Simulation summary

At the DFT (r2SCAN) level, tetragonal hafnium tantalum nitride HfTa2N (space group P4/nmm) shows a width of the hyperbolic range of photon energy of 0.00 eV, a chroma C* of 7, a lightness L* of 77, a redness a* of 6, a yellowness b* of 3 and a least plasma energy over polarisations of 3.82 eV. According to DFT (r2SCAN), WCoB (space group Pnma) has a width of the hyperbolic range of photon energy of 0.00 eV, a chroma C* of 5, a lightness L* of 80.7, a redness a* of -1, a yellowness b* of 5 and a least plasma energy over polarisations of 1.65 eV.